DFT results

monoclinic ZrO2 (P21/c), niobium–hydrogen complex (Nb_Zr–H_i), charge -1, spin 1/2, about C1 symmetry, nucleus: Zr with 7 O at 2.07 to 2.27 Å, 3.53 Å from the atom with the most spin by r2SCAN on HSE06 geometries (remark: hardly checked against measurements for such a metal; the isotropic part is numerically unsure by about 3 MHz; the isotropic part lacks core polarization; in a test radical the isotropic part was over 25% off the all-electron value) → ⁹¹Zr Fermi contact term A_iso -4.28 MHz
ordered Hf0.5Zr0.5O2 (Pc), lanthanum–titanium complex (La_Hf–Ti_Hf), polar orthorhombic phase, Hf and Zr in alternate (001) planes, charge 0, spin 1/2, about C1 symmetry, nucleus: Zr with 7 O at 2.03 to 2.24 Å, 3.21 Å from the atom with the most spin by PBEsol on HSE06 geometries (remark: hardly checked against measurements for such a metal; a lower, rearranged state exists; the isotropic part is numerically unsure by about 3 MHz; the isotropic part lacks core polarization) → ⁹¹Zr Fermi contact term A_iso 3.15 MHz